First-principles data

Nb2Ir2InSb (001) surface (I-42d), top layer Nb2InSb, then 2 Ir, from the bulk band edges by HSE06 hybrid DFT → E_vac − E_VBM 4.58 eV
Na2Ba2B10O17(OH)2 (10-1) surface (C2), top layer OH (out of BOH), then O, BaBO2, B, B (out of BOH) and BO2, from the bulk band edges by HSE06 hybrid DFT → E_vac − E_VBM 7.33 eV
Ba3MoO6 (C2/m), (100) surface, ending in O over Ba, from the bulk band edges by r2SCAN meta-GGA → E_vac − E_VBM 3.91 eV
ordered Mg0.5Cd0.5Te (110) surface (Pmn21), top layer MgCdTe2, then MgCdTe2, from the bulk band edges by r2SCAN+rVV10 → E_vac − E_VBM 5.83 eV
tellurium trioxide (100) surface (Pnna), top layer 2 O, then O, from the bulk band edges by HSE06 hybrid DFT → E_vac − E_VBM 11.18 eV
Ag2Pd(SO4)2 (010) surface (P-1), top layer O, then AgSO, from the bulk band edges by r2SCAN meta-GGA → E_vac − E_VBM 7.26 eV
Cu2InAlTe4 (101) surface (I-4), top layer Te, then Al, from the bulk band edges by HSE06 hybrid DFT → E_vac − E_VBM 5.35 eV
Zn3(HPO4)(SeO3)2·H2O (011) surface (P-1), top layer ZnHSe, then O, from the bulk band edges by HSE06 hybrid DFT → E_vac − E_VBM 7.76 eV
skippenite (Bi2TeSe2), (01-111) face, top layer Se, then Bi and Te, from the bulk band edges by HSE06 hybrid DFT → E_vac − E_VBM 5.47 eV
strontium trisulfide (100) surface (P-421m), top layer S, then SrS, from the bulk band edges by r2SCAN meta-GGA → E_vac − E_VBM 5.82 eV
Sr2FeTaO6 (P21/c), (001) surface, ending in Sr2O2 over 2 O, from the bulk band edges by HSE06 hybrid DFT → E_vac − E_VBM 4.65 eV
IrSbS (001) surface (Pca21), top layer Sb, then Ir, from the bulk band edges by HSE06 hybrid DFT → E_vac − E_VBM 6.16 eV